Simulation summary

Crystal  System  Theory  Remark  Segregation energy relative to an interstitial site in bulk TaN (negative = favourable) [eV]
interstitial Cu at the (11-22) twin boundary in TaN with the WC structure  minimum-energy interstitial configuration, one solute per 0.84 nm²  r2SCAN  not checked against measurements  -7.62